Simulation summary

formula & space group & system & functional & remark & ΔH$_f$ [eV atom⁻¹] & measured \\
\hline
Al3 Cr1 & I4/mmm, No. 139 & - & r2SCAN & - & -0.21 & Al3 Cr1 (phase not stated): formation enthalpy -12 kcal/mol (298 K) \\
Hf8 Si1 & I4/mmm, No. 139 & - & LDA & - & -0.15 & - \\
Ni5Pd & P4/mmm & spins ferromagnetic & MS-B86bl & doubtful: it includes the strain energy of another functional's geometry & 0.03 & - \\
RbErS2 & P63/mmc & - & PET-OMat-S (machine-learned potential) & - & -1.86 & - \\